Simulation summary

Formula, Space group, Method, Mean atomic volume [Å³ per atom]
Co3Cu3Sn2, Pmmm, MACE-MPA-0 (machine-learned potential), 14